Simulation summary

Calculations on F on O's site next to Mg on Zr's site in monoclinic ZrO2 in P21/c (charge 0, spin 1/2, on the O site with 3 Zr at a mean 2.09 Å, about C1 symmetry, nucleus: O with 1 Mg at 2.18 Å and 2 Zr at 2.20 to 2.25 Å, with the most spin) with DD-PBE0 on HSE06 geometries (remark: this charge is never the stable one) yield an a_iso(¹⁷O) of -40.1 MHz, an anisotropic ¹⁷O hyperfine coupling constant b (A∥ = a + 2b) of -125 MHz, a ¹⁷O quadrupole coupling constant of -14.9 MHz and a spin-up minus spin-down electron count in the atom's Voronoi cell of 0.857 electrons.
Calculations on a W atom occupying a Sn lattice site in rutile tin dioxide in P4₂/mnm (charge +1, spin 1/2, about D2h symmetry, nucleus: O with 3 Sn at 2.06 to 2.08 Å, 3.8 Å from the atom with the most spin, mean of 4 alike) with DD-PBE0 on HSE06 geometries (remark: sensitive to the k-mesh) yield an a_iso(¹⁷O) of -7.50 MHz, an anisotropic ¹⁷O hyperfine coupling constant b (A∥ = a + 2b) of -1.22 MHz, a ¹⁷O quadrupole coupling constant of 6.70 MHz and a spin-up minus spin-down electron count in the atom's Voronoi cell of 0.007 electrons.